crystal & symmetry & case & functional & result & experiment \\
\hline
Co-Ag compound Co$_7$Ag & Fmm2 & +1% biaxial strain in the (001) plane & PBEsol & a-axis length 5.064 Å; b-axis lattice constant 8.201 Å; c-axis lattice parameter 8.673 Å; D$_{calc}$ 9.596 g cm⁻³; average nearest-neighbour interatomic distance 2.455 Å; minimum first-shell distance around Ag 2.495 Å & - \\
Ta (tantalum) & Im-3m & - & r2SCAN & a-axis length 3.305 Å; D$_{calc}$ 16.65 g cm⁻³; average nearest-neighbour interatomic distance 2.862 Å; minimum first-shell distance around Ta 2.862 Å; first-shell Ta bond distance (max.) 2.862 Å & a = 3.303 Å (bcc, bulk), density = 16600 kg/m³, or 16.6 g/cm³ (at STP) \\
magnesium cadmium zinc selenide (MgCd$_2$ZnSe$_4$) & P-42m & - & PBEsol & a-axis length 5.944 Å; c-axis lattice parameter 5.921 Å; D$_{calc}$ 5.003 g cm⁻³; average nearest-neighbour interatomic distance 2.516 Å & - \\
indium cobalt fluoride (InCoF$_6$) & R-3 & - & r2SCAN & a-axis length 5.064 Å; c-axis lattice parameter 13.94 Å; D$_{calc}$ 4.630 g cm⁻³; average nearest-neighbour interatomic distance 1.930 Å & - \\
silver cadmium bismuth oxide (Ag$_3$Cd$_2$BiO$_6$) & C2/m & - & r2SCAN & a-axis length 5.834 Å; b-axis lattice constant 10.14 Å; c-axis lattice parameter 6.688 Å; D$_{calc}$ 7.524 g cm⁻³; average nearest-neighbour interatomic distance 2.116 Å; ∠(a, c) of the conventional cell 107.8 degrees & - \\
Rh-Co compound Rh$_5$Co & P2/m & spins parallel & PBEsol & a-axis length 4.578 Å; b-axis lattice constant 2.652 Å; c-axis lattice parameter 6.463 Å; D$_{calc}$ 12.14 g cm⁻³; average nearest-neighbour interatomic distance 2.609 Å & - \\
ordered Hf$_{0.5}$Ti$_{0.5}$Br$_3$ & P-31m & - & r2SCAN+D3(BJ) & a-axis length 6.671 Å; c-axis lattice parameter 6.079 Å; D$_{calc}$ 5.002 g cm⁻³; average nearest-neighbour interatomic distance 2.606 Å & - \\
lead hafnium titanium oxide (Pb$_3$HfTi$_2$O$_9$) & P4/mmm & at 1.5 GPa & r2SCAN & a-axis length 4.007 Å; c-axis lattice parameter 11.91 Å; D$_{calc}$ 9.029 g cm⁻³; average nearest-neighbour interatomic distance 2.130 Å; average distance from the Hf site to its 6 nearest neighbors 2.033 Å & - \\
Nd-Ni-Al compound NdNiAl$_2$ & Cmcm & -2% uniaxial strain along [001] & PBEsol & a-axis length 4.078 Å; b-axis lattice constant 10.52 Å; c-axis lattice parameter 6.773 Å; D$_{calc}$ 5.875 g cm⁻³; average nearest-neighbour interatomic distance 2.503 Å; minimum first-shell distance around Al 2.412 Å & - \\
tetragonal CHN & I4mm & at 2 GPa & HSE06+D3 & a-axis length 4.045 Å; c-axis lattice parameter 4.190 Å; D$_{calc}$ 1.309 g cm⁻³; average nearest-neighbour interatomic distance 1.105 Å; minimum first-shell distance around H 1.083 Å; first-shell H bond distance (max.) 1.083 Å & CHN (phase I (tetragonal, high-temperature), I4mm) at ambient pressure: a = 4.63, c = 4.34 Å (diffraction) \\
eta-Mn3N2 & I4/mmm & spins ferromagnetic & r2SCAN & a-axis length 2.938 Å; c-axis lattice parameter 12.07 Å; D$_{calc}$ 6.148 g cm⁻³; average nearest-neighbour interatomic distance 1.998 Å & Mn3N2 (tetragonal, I4/mmm): a = 2.974, c = 12.126 Å \\
HgLaSbS & R-3m & -3.6% biaxial strain in the (0001) plane & r2SCAN & a-axis length 4.581 Å; c-axis lattice parameter 36.79 Å; D$_{calc}$ 7.352 g cm⁻³; average nearest-neighbour interatomic distance 2.788 Å; minimum first-shell distance around S 2.778 Å; first-shell S bond distance (max.) 2.964 Å & - \\
tantalum vanadium germanide (TaVGe) & Imma & -2.4% uniaxial strain along [100] & r2SCAN & a-axis length 4.824 Å; b-axis lattice constant 5.210 Å; c-axis lattice parameter 7.081 Å; D$_{calc}$ 11.37 g cm⁻³; average nearest-neighbour interatomic distance 2.600 Å; minimum first-shell distance around Ge 2.507 Å & - \\
strontium zinc fluoride (Sr$_2$ZnF$_6$) & I4/mmm & - & HSE06 & a-axis length 4.013 Å; c-axis lattice parameter 15.70 Å; D$_{calc}$ 4.659 g cm⁻³; average nearest-neighbour interatomic distance 2.199 Å & - \\
Ba-Pd-Sn compound BaPdSn$_2$ & Pnma & - & r2SCAN & a-axis length 8.904 Å; b-axis lattice constant 7.499 Å; c-axis lattice parameter 6.496 Å; D$_{calc}$ 7.368 g cm⁻³; average nearest-neighbour interatomic distance 2.924 Å & - \\
Ni-Al compound Ni$_3$Al$_5$ & C2/m & +3% biaxial strain in the (001) plane & r2SCAN & a-axis length 10.84 Å; b-axis lattice constant 2.892 Å; c-axis lattice parameter 8.698 Å; D$_{calc}$ 4.813 g cm⁻³; average nearest-neighbour interatomic distance 2.479 Å; first-shell Ni bond distance (max.) 2.892 Å & - \\